compound; space group; system; theory; remark; result; experimental value
LiYAuGa; #216; -; HSE06; -; "ν_H 0.435; polycrystalline longitudinal elastic wave velocity v_l 3.170 km/s; isotropic aggregate V_S 1.076 km/s; θ_D^el 134.9 K"; -
PtAgCu2; #10; -; PBEsol; -; "ν_H 0.355; polycrystalline longitudinal elastic wave velocity v_l 4.452 km/s; isotropic aggregate V_S 2.110 km/s; θ_D^el 294.9 K"; -
Cu3PTe4; P-43m; -; PBEsol; -; "ν_H 0.366; polycrystalline longitudinal elastic wave velocity v_l 3.802 km/s; isotropic aggregate V_S 1.750 km/s; θ_D^el 200.5 K"; -
WPt2Ni; #47; -; PBEsol; -; "ν_H 0.296; polycrystalline longitudinal elastic wave velocity v_l 5.077 km/s; isotropic aggregate V_S 2.732 km/s; θ_D^el 377.1 K"; -
Lu4NO3; #221; -; HSE06; -; "ν_H 0.239; polycrystalline longitudinal elastic wave velocity v_l 5.011 km/s; isotropic aggregate V_S 2.936 km/s; θ_D^el 412.7 K"; -
TaCoCu4; #216; -; PBEsol; -; "ν_H 0.329; polycrystalline longitudinal elastic wave velocity v_l 5.280 km/s; isotropic aggregate V_S 2.668 km/s; θ_D^el 388.4 K"; -
Cr3Si-type Nb3Rh; -; -; PET-OMAD-S (machine-learned potential); -; "ν_H 0.324; polycrystalline longitudinal elastic wave velocity v_l 5.431 km/s; isotropic aggregate V_S 2.772 km/s; θ_D^el 361.9 K"; -
CaLu2O4; #227; -; PBEsol; -; "ν_H 0.326; polycrystalline longitudinal elastic wave velocity v_l 5.173 km/s; isotropic aggregate V_S 2.629 km/s; θ_D^el 357.7 K"; -
NaRa2O6I; #225; -; HSE06; -; "ν_H 0.260; polycrystalline longitudinal elastic wave velocity v_l 4.298 km/s; isotropic aggregate V_S 2.446 km/s; θ_D^el 326.0 K"; -
fcc Rh; -; -; r2SCAN; -; "ν_H 0.252; polycrystalline longitudinal elastic wave velocity v_l 6.394 km/s; isotropic aggregate V_S 3.680 km/s; θ_D^el 507.7 K"; Poisson's ratio = 0.27, longitudinal speed of sound = 6 km/s, transverse speed of sound = 3.64 km/s, Debye temperature = 500 K (calorimetric, low-temperature heat capacity)
NbRh2; #227; -; PBEsol; -; "ν_H 0.310; polycrystalline longitudinal elastic wave velocity v_l 6.162 km/s; isotropic aggregate V_S 3.232 km/s; θ_D^el 434.6 K"; -
MgLu3N; #221; -; PBEsol; -; "ν_H 0.246; polycrystalline longitudinal elastic wave velocity v_l 4.084 km/s; isotropic aggregate V_S 2.369 km/s; θ_D^el 285.9 K"; -
HfRuRhAl; #216; -; LDA; -; "ν_H 0.290; polycrystalline longitudinal elastic wave velocity v_l 5.687 km/s; isotropic aggregate V_S 3.092 km/s; θ_D^el 419.8 K"; -
Ca2AlVO6; #225; -; PBEsol; -; "ν_H 0.253; polycrystalline longitudinal elastic wave velocity v_l 9.171 km/s; isotropic aggregate V_S 5.277 km/s; θ_D^el 801.7 K"; -
Zr4BN3; #221; -; PBEsol; -; "ν_H 0.232; polycrystalline longitudinal elastic wave velocity v_l 8.005 km/s; isotropic aggregate V_S 4.730 km/s; θ_D^el 675.2 K"; -
CdAu2Sn; #6; -; PBEsol; -; "ν_H 0.395; polycrystalline longitudinal elastic wave velocity v_l 3.074 km/s; isotropic aggregate V_S 1.280 km/s; θ_D^el 158.1 K"; -
Cr2Se3S; #8; -; rVV10; doubtful; ν_H 0.271; -
zincblende AlAs; #216; at 4.5 GPa; PBEsol; -; "ν_H 0.311; polycrystalline longitudinal elastic wave velocity v_l 6.059 km/s; isotropic aggregate V_S 3.174 km/s; θ_D^el 379.0 K"; "AlAs (F-43m) at ambient pressure: longitudinal speed of sound = 5.7 km/s (approximate, derived from GaAs/AlAs superlattice line frequencies with elastic model, along growth axis, Raman folded acoustic phonons); AlAs (sphalerite, F-43m) at ambient pressure: Debye temperature = 417 K; AlAs (zincblende, F-43m) at ambient pressure: Poisson's ratio = 0.3"
CsO4I; #216; -; PBEsol; -; "ν_H 0.320; polycrystalline longitudinal elastic wave velocity v_l 2.048 km/s; isotropic aggregate V_S 1.053 km/s; θ_D^el 120.2 K"; -
Ti3GaC; #221; -; SG4; -; "ν_H 0.233; polycrystalline longitudinal elastic wave velocity v_l 7.595 km/s; isotropic aggregate V_S 4.481 km/s; θ_D^el 613.4 K"; -
Cs2RbIrCl6; Fm-3m; -; vdW-DF-cx; -; ν_H 0.320; -
rock-salt CaO; Fm-3m; -; LDA; -; "ν_H 0.225; polycrystalline longitudinal elastic wave velocity v_l 8.298 km/s; isotropic aggregate V_S 4.942 km/s; θ_D^el 691.6 K"; Poisson's ratio = 0.212 (rock salt, 298 K, Hill average of single-crystal constants, ultrasonic pulse), longitudinal speed of sound = 8.094 km/s (300 K, isotropic average from elastic moduli), transverse speed of sound = 4.93 km/s (rock salt, polycrystal), Debye temperature = 673 K (rock salt, 298 K, from elastic constants, Hill average, pulse ultrasonics)
MgTlBi; #216; -; WC; -; "ν_H 0.314; polycrystalline longitudinal elastic wave velocity v_l 2.660 km/s; isotropic aggregate V_S 1.384 km/s; θ_D^el 148.3 K"; -
HfNb3CN3; #221; -; PBEsol; -; "ν_H 0.274; polycrystalline longitudinal elastic wave velocity v_l 7.480 km/s; isotropic aggregate V_S 4.176 km/s; θ_D^el 625.6 K"; -